formula & space group & system & theory & strain energy [meV atom⁻¹] & mean in-plane stress (negative in compression) [GPa] \\
\hline
MoTiN$_{2}$ & P6$_{3}$/mmc, #194 & -1% equibiaxial strain in (0001) & PET-OMAD-S (machine-learned potential) & 3.922 & -6.705 \\